DFT results

formula	case	theory	remark	result
the aqueous cleavage of the Ge-Ge bond of Ge(GeH3)(OH)2-GeH3 (a cluster model of germanium) by F⁻	no further explicit waters, etchant at 1 mol/L, associative path	ωB97M-V/SMD//B3LYP-D4	this method missed its lab check; with so few waters the barrier may be far off; ωB97M-V's barriers for Ge and SiGe are far above those from measured etch rates	ΔG‡ at 25 °C (maximum rise in G from the reactants or any prior minimum) 71.8 kJ mol⁻¹; log10 of the reaction rate per bond in 1/s from the Eyring equation at 25 °C with 1 M etchant 0.2; decimal logarithm of the second-order Eyring rate coefficient per bond in dm³ mol⁻¹ s⁻¹ at 25 °C and infinite dilution 4.7
short-circuited CoSi2(001)/Hf0.5Zr0.5O2(001)/CoSi2(001) capacitor with a ferroelectric Pca2_1 film and Si-terminated electrodes	8 cation planes thick, ordered alloy, fluorite-type CoSi2 strained to fit the film, abrupt single-domain model, polarization counted from cubic fluorite, with 1/2 F added for each outermost cation at its top interface, polarized away from the top interface	HSE06 band edges on the r2SCAN+rVV10 line-up	this method missed its lab check; the electrode is strained by up to 5.1%; an electrode reconstructed	Φn (P pointing away from the interface) 1.98 eV; φBn at the interface where P points from the film into the electrode 1.99 eV; p-type Schottky barrier with polarisation pointing away from the interface 3.77 eV; hole barrier height for polarization directed toward the interface 3.75 eV